Simulation summary

Compound  Space group  Functional  Cell volume per atom [A^3/atom]
Sn2HfS5Se  No. 8  PET-MAD-S 1.6+D3(BJ) (machine-learned potential)  23.4